First-principles data

1. amorphous Si4O5N2, one Ar atom: transition-state theory on PBE0-D3(BJ) on r²SCAN+rVV10 geometries (remark: not checked against measurements; a learned potential made the glass; uncertain by an order of magnitude or more; a real film may be far more permeable) log10 of the permeability in mol/(m s Pa) (dilute gas, 25 °C, median over 5 cells) -52.3, log10 of the permeability in mol/(m s Pa) (dilute gas, 200 °C, median over 5 cells) -38.1, log10 of the permeability in mol/(m s Pa) (dilute gas, 400 °C, median over 5 cells) -30.9, log10 of the permeability in mol/(m s Pa) (dilute gas, 900 °C, median over 5 cells) -23.6
2. monoclinic ordered Hf$_{0.5}$Zr$_{0.5}$O$_{2}$ (No. 7), pair made of a N-on-O substitution and an Al-on-Hf substitution (NO–AlHf), ordered alloy, lowest-energy configuration for each charge state: DD-r²SCAN (remark: the supercell may bias an open shell's anisotropy; not checked against measurements) lowest principal value of the elastic dipole (positive if it expands the crystal) (charge +1, Fermi level at the valence band top) 0.8 eV, middle principal value of the elastic dipole (positive if it expands the crystal) (charge +1, Fermi level at the valence band top) 2.0 eV, highest principal value of the elastic dipole (positive if it expands the crystal) (charge +1, Fermi level at the valence band top) 4.1 eV
3. α-cristobalite SiO2(101) with 2.4 OSiMe3 and 2.4 OH per nm², Cl atom (bonded to Si of the surface) of reacted BCl3 (split into CH3BCl2 (with CH3 from the slab, with no bond to the surface) and Cl (on Si)), coverage 0.61 per nm²: r²SCAN on r²SCAN+rVV10 geometries (remark: one of several forms of this termination; other products may be lower) Bader charge of Cl (ground state) -0.77 e, Bader charge of Cl (with the core hole, counting its charge) 0.01 e, adsorbate's gain of Bader electrons with the core hole (which overstates the charge transfer) 0.19
4. amorphous InGaZnO4 of low density (5.24 g/cm³), In atom (bonded to 6 O; 2.82 Å from the defect) at interstitial H (charge -1; as a hydroxyl; nearest metals Ga at 2.5 Å, In at 2.6 Å, In at 2.8 Å, In at 2.8 Å and In at 3.1 Å): DFT (r2SCAN) (remark: such values missed their lab check, which had only other elements; a learned potential made the glass; metals trap two of the electrons, and in HSE06 such forms are almost never as stable as charge +1; the sign means little, as η is near 1) quadrupole coupling C_Q of ¹¹⁵In -250 MHz, field-gradient asymmetry η 0.98
5. ZrO$_{2}$:Gd (Pca2₁, 6.25% cation-site substitution, 1.56% of O sites vacant for charge balance), (111) film, 0% biaxial strain, Zr$_{30}$Gd$_{2}$O$_{63}$ SQS cell, homogeneous polarization switching via Pbcm with O crossing the cation planes: HSE06 on r²SCAN+rVV10 geometries (remark: not checked against measurements) switching barrier 179.0 meV per formula unit
6. Al(CH3CH(CH2)CH3)F adsorbed on Al-terminated RuAl(100): rev-vdW-DF2 shortest bond from adsorbate Al to surface Ru 2.43 Å, shortest bond from adsorbate Al to surface Al 2.67 Å, shortest bond from adsorbate F to surface Al 1.91 Å, Al-C bond length within the adsorbate 1.98 Å, longest C-C bond length within the adsorbate 1.54 Å, Al-F bond length within the adsorbate 1.84 Å
7. rocksalt AlN co-doped with 8.33% Ca on the cation sublattice and 8.33% O on the anion sublattice, zero external stress, random alloy modelled by one Al$_{44}$Ca$_{4}$N$_{44}$O$_{4}$ SQS: r²SCAN+rVV10 mean Bader charge of Al 2.54 e, mean Bader charge of Ca 1.40 e, mean Bader charge of N -2.51 e, mean Bader charge of O -1.72 e
8. t-ZrO$_{2}$ (112) slab in vacuum (P42/nmc, 8 cation layers), 3.6 × 3.6 × 5.2 Å cell setting, +1.5% equibiaxial strain, adsorbate-free: r²SCAN+rVV10 (remark: this method missed its lab check; it may have no barrier to the lower form; only metastable) change from the bulk in the spacing between cation layers 1 and 2 (counted from the surface, mean of both faces) -9.1 %, change from the bulk in the spacing between cation layers 2 and 3 (counted from the surface, mean of both faces) 2.9 %, change from the bulk in the spacing between cation layers 3 and 4 (counted from the surface, mean of both faces) -2.1 %, change from the bulk in the spacing between cation layers 4 and 5 (counted from the surface, mean of both faces) 2.3 %
9. SiMe2(NMe2)2 adsorbed on bare Si0.5Ge0.5(100), with buckled dimers (p(2×2)), molecularly adsorbed at 0.82 per nm²: ωB97M-V//r²SCAN+rVV10 (remark: the same calculation in r2SCAN+rVV10 missed its lab check; one random arrangement of the alloy; at best metastable, as a reacted form is lower in r2SCAN+rVV10) adsorption energy (negative if bound) -1.99 eV
10. W(CO)$_{6}$ on beta-Si$_{3}$N$_{4}$ (0001) having 6.0 OH/nm² plus 6.0 NH/nm², molecularly adsorbed at 0.67 per nm²: r²SCAN+rVV10 (remark: the surface is metastable, as it has a lower form) net Bader charge on the adsorbate -0.01 e, vacuum level shift on adsorption -0.16 eV
11. ion-pair process e⁻ + Si$_{2}$H$_{5}$ → [SiH$_{2}$]⁻ + [SiH$_{3}$]⁺ + e⁻ (gas phase): PBE0-D3(BJ)//ωB97X-D3(BJ) (remark: not checked against measurements) thermochemical threshold energy at 0 K 9.58 eV
12. α-SnO (P4/nmm), interstitial As, with the pure elements as reservoirs: hybrid DFT (HSE06) (remark: an unsure finite-size correction; a lower state may be missing; not checked against measurements) formation energy with Fermi level in mid gap 2.96 eV, most stable charge with Fermi level in mid gap -1 e, formation energy with Fermi level at valence band top (charge -1) 3.13 eV